Simulation summary

transition-state theory on RPBE gives a single Zn adatom at a close-packed step of Ni(100) (remark: the same calculation in r2SCAN+rVV10 missed its lab check on barriers; the prefactor is assumed, and may be tenfold off) a step-edge exchange rate per path for adatom descent at 25 °C of 0.0025 s⁻¹, a step-edge exchange rate per path for adatom descent at 100 °C of 2.8 s⁻¹, a step-edge exchange rate per path for adatom descent at 250 °C of 8200 s⁻¹ and a step-edge exchange rate per path for adatom descent at 400 °C of 690000 s⁻¹.
rev-vdW-DF2//r²SCAN+rVV10 predicts that the removal of one surface atom as NbF3(g) on clean Nb(110) surface after uptake of 3.3 F atoms/nm² (0.92 nm^2 surface supercell) (remark: not checked against measurements; an upper bound) has a ΔE_removal at the most favorable site found, with any ligands drawn from the surface of 7.10 eV.
optB88-vdW on rev-vdW-DF2 geometries predicts that an ordered monolayer of the carboxylic acid C13H10O2 (R-COOH → RCOO* + ½ H2, R = biphenyl-4-yl) on clean Ta(110) (5.21 molecules per square nanometre, with 2 in the computational cell) (remark: not checked against measurements; noisy by about 0.05 eV) has a bare-surface work function Φ_0 of 4.99 eV.
LAK on r²SCAN geometries predicts that an O atom (bonded to 1 In, 1 Ga and 2 Zn; 2.92 Å from the defect) at an O vacancy (charge 0; the missing O was bonded to 3 In and 1 Zn; nearest metals In at 1.8 Å, Zn at 2.1 Å, In at 2.3 Å, In at 2.3 Å and Ga at 3.3 Å) in In-Ga-Zn oxide (amorphous, 2:1:1 metal atomic ratio) (remark: such values missed their lab check; a learned potential made the glass; the sign means little, as η is near 1) has a nuclear quadrupole coupling constant C_Q of ¹⁷O of -2.51 MHz.
r²SCAN-D4/SMD//B3LYP-D4 gives hydrolytic cleavage of the germanium–oxygen bond of the SiGe model compound GeH(SiH3)2-OH by H2O in an aqueous medium (pure water, 3 explicit water molecules added, via the associative pathway) (remark: this method missed its lab check; the change with temperature is unreliable) a log10 k (Eyring, per bond, k in s⁻¹, 80 °C, pure water) of -2.2 and a log10 k (Eyring, per bond, k in s⁻¹, 160 °C, pure water) of -0.9.
r²SCAN on PBEsol geometries predicts that randomly placed Cl atoms on Ru sites in Ru (space group P6_3/mmc) (c = 3.1/100 per lattice site) has an approx. Ru share of PDOS(E_F) of 99 % and an approx. Cl share of PDOS(E_F) of 1 %.
HSE predicts that interstitial-type Ga defect near the boundary of non-crystalline Al2O3 on non-crystalline InGa3Zn2O8 (1.3 Å into the amorphous InGa3Zn2O8 from interface 1, bonded to 4 O at charge +3, bonded to 1 Ga + 3 O at charge +1) (remark: one site in one model; a metastable level; includes a wider rearrangement of the stack; the defect moves or rebonds away from this site; not converged with the cell's size; an unsure charge correction; this method missed its lab check; includes rebonding) has a vertical defect level above the valence band edge of amorphous InGa3Zn2O8, charge state +1 to +2 of 0.42 eV, a Franck-Condon shift in the final state of the +1 → +2 charge transition of 1.92 eV and a configuration coordinate displacement ΔQ for the +2/+1 transition of 15.1 amu^½ Å.
TASK predicts that a Ga dangling bond (backed by two As and one O) with Si in place of the Ga near the interface of Al2O3 on Ga-terminated GaAs(001) (0.5 Å inside GaAs from interface 2, where its bottom cation-terminated (001) surface meets Al2O3) (remark: one site in one model; a metastable level in HSE06; includes a wider rearrangement of the stack; the same calculation in HSE06 missed its lab check) has a thermodynamic charge-state transition energy (-1/-2) from the valence band top of GaAs of 1.27 eV.
r²SCAN gives polar Pca2₁ ZrO2 containing Na on 6.25% of cation sites together with compensating O-site vacancies on 4.69% of O sites (zero pressure, one Zr30Na2O61 SQS) (remark: not checked against measurements) a mean high-frequency relative permittivity of 4.82.
rev-vdW-DF2 gives PH3 on unpassivated, bare Cu(110) (undissociated, 0.93 molecules/nm²) a d_min(P_ads-Cu_surf) of 2.23 Å.
RPBE on rescaled r²SCAN geometries predicts that the C-F pair (interstitial C and F off-centre on a vacant Rh site) in Rh (space group Fm-3m) (108-site cell, pair separation 3.75 Å, no common host neighbours, C with 6 and F with 3 Rh neighbours) (remark: not checked against measurements; may include binding to the vacancy beside F) has a binding energy E_b (positive values indicate an attractive interaction) of 0.257 eV.
ωB97X-D3(BJ) predicts that the reactant complex of the gas-phase protolysis Sn(CH3O)2Cl2 + CH3OH → Sn(CH3O)3Cl + HCl (singlet) has an interatomic distance R(Sn-Cl) for the bond cleaved during the reaction of 2.32 Å, a Mayer bond order of the reaction's scissile Sn–Cl bond of 0.96, an interatomic distance R(H-O) for the bond cleaved during the reaction of 0.97 Å, a Mayer bond order of the reaction's scissile H–O bond of 0.94, a Sn-O bond distance (bond that forms during the reaction) of 2.28 Å and a Sn-O Mayer bond order (bond formed by the reaction) of 0.36.
PBE0-D3(BJ)//ωB97X-D3(BJ) gives the gas-phase dissociation Ru(CO)2(tBu-dad) → Ru(CO)(tBu-dad) + CO (tBu-dad: 1,4-di-tert-butyl-1,4-diazabutadiene) (remark: not checked against measurements; a ground state's spin is unsure) a bond dissociation energy (BDE) at 0 K of 2.06 eV.
HSE predicts that Mn_Ga–V_Ga in GaN (charge +2, spin 5/2, about Cs symmetry, nucleus: Mn with 4 N at 1.68 to 1.87 Å, part of the defect and with the most spin) (remark: not checked against measurements; a state with opposed spins is lower; the ground state is unsure; the sign means little, as η is near 1) has a manganese-55 quadrupolar coupling constant of 26.4 MHz and a quadrupole asymmetry parameter of 0.96.
HSE06 on r²SCAN geometries gives an O atom (bonded to 3 In and 1 Ga; 3.76 Å from the defect) at an O vacancy holding two H (charge 0; as two H on metals; the missing O was bonded to 2 Ga and 1 Zn; nearest metals Ga at 1.6 Å, Ga at 2.1 Å, Zn at 2.1 Å, Ga at 3.2 Å and In at 3.5 Å) in In-Ga-Zn oxide (amorphous, 10:1:1 metal atomic ratio) (remark: such values missed their lab check; a learned potential made the glass; includes a lasting rearrangement of the glass; the sign means little, as η is near 1) a nuclear quadrupole coupling constant C_Q of ¹⁷O of -2.60 MHz.
r²SCAN-D4//ωB97X-D3(BJ) gives the gas-phase ligand exchange Rh(Me-amd)(CO)2 + Si2H6 → RhH(CO)2 + CH3NC(CH3)N(CH3)SiH2SiH3 (Me-amd: N,N'-dimethylacetamidinate) (remark: not checked against measurements) a reaction enthalpy ΔH_r (298 K) of 95.6 kJ/mol.
rev-vdW-DF2 gives the reaction Mo(CH2CHCH2)Cp(CO)2* → Mo(CH2CHCH2)Cp(CO)* + CO* on Mo(110) precovered with 4.6 O per nm² (cell cross-section 1.75 nm^2) (remark: this method missed its lab check on clean surfaces' barriers; any barrier to entering the layer is left out) an apparent activation energy relative to the gas-phase reactant of -4.39 eV.
r²SCAN predicts that GaAlAs2:Si (P-4m2, 12.5% of Al sites, [Si] = 1.4×10²¹ cm⁻³) (ordered alloy, periodic dopants in charge state q = 0, undoped lattice parameters from r2SCAN, w/o SOC) (remark: not checked against measurements) has a n/N_D of 1.
HSE predicts that V_In–F_i in bixbyite In2O3 (space group Ia-3) (6-coordinate In site, mean In–O bond length 2.19 Å, spin-only moments 2 μB (charge 0) and 1 μB (charge -1)) (remark: the same atoms are lower as another defect; one charge is never the lowest (negative U); such barriers missed their lab check, and real ones can be far lower) has a ΔE_b for electron capture, q = 0 (classical, from potential energy curves along the configuration coordinate) of 0.18 eV.
r²SCAN on HSE06 geometries predicts that N_O–N_O in anatase TiO2 (charge +1, spin 1/2, about Cs symmetry, nucleus: O with 3 Ti at 1.84 to 1.95 Å, 2.63 Å from the atom with the most spin) (remark: this charge is never the stable one; in a test radical the isotropic part was over 25% off the all-electron value) has a ¹⁷O isotropic hyperfine coupling constant of -0.63 MHz and an A_dip(¹⁷O) (A∥ = A_iso + 2A_dip) of -1.32 MHz.
LAK on r²SCAN geometries gives an In atom (bonded to 5 O; 3.38 Å from the defect) at an O vacancy (charge +2; the missing O was bonded to 1 In and 2 Ga; nearest metals Ga at 2.4 Å, In at 2.5 Å, Ga at 3.4 Å, In at 3.4 Å and Ga at 3.4 Å) in amorphous In-Ga-Zn oxide (In:Ga:Zn = 2:3:1) (remark: such values missed their lab check, which had only other elements; a learned potential made the glass; includes a lasting rearrangement of the glass; the sign means little, as η is near 1) a C_Q (e²qQ/h) of ¹¹⁵In of -217 MHz.
PBEsol on rescaled r²SCAN geometries predicts that an extra O atom in amorphous ZrB2 (in one cell, at the most stable site, with nearby atoms Zr 2.10, Zr 2.12, Zr 2.14, Zr 2.19 Å away, without zero-point energy) (remark: not checked against measurements; a learned potential made the glass) has a solution energy per atom at the most stable site relative to triplet O2 gas of -4.02 eV.
r²SCAN+rVV10 predicts that reconstructed F/NH-containing amorphous Si3N4 with 1.7 nm⁻² of adsorbed HF (1.16 nm^2 surface supercell) (remark: a rebuilt layer, which a real surface needn't reach; from a provisional projection; one patch of a glass that a learned potential made) has a mean ICOHP per F–Si bond, added F with 1 Si neighbours of -9.04 eV and a mean ICOBI per F–Si bond, added F with 1 Si neighbors of 0.67.
r²SCAN gives C trapped at a vacancy of Mo in MoN (space group Pnma) (C coordination: 1 N, host N off-site) (remark: rough, from a coarse k-mesh) a relaxation volume ΔV_rel of 1.3 Å³.